DFT results

Crystal  Symmetry  System  Method  Result
TaPV$_{2}$O$_{10}$  P4, #75  -  TPSS  calculated band gap E$_{g}$ 1.43 eV
Sr$_{2}$HfTiO$_{6}$  Fm-3m, #225  +2% biaxial (001) strain at constant perpendicular cell length  PET-OMAD-S (machine-learned potential)  strain energy 12.53 meV/atom; ⟨σ$_{∥}$⟩ (tension positive) 7.490 GPa
SmRh$_{2}$InBi  I4mm, #107  -  LDA  net magnetic moment μ 1.19 μB per atom
Pb$_{5}$C$_{4}$Ge  P3m1, #156  under 1 GPa pressure  r2SCAN  lattice constant a 3.836 Å; unit cell dimension c 16.31 Å; density 9.238 g/cc; mean distance to the closest neighbouring atom 2.337 Å; shortest center-to-vertex distance in the C coordination polyhedron 2.266 Å; distance from C to its farthest first-shell neighbor 2.340 Å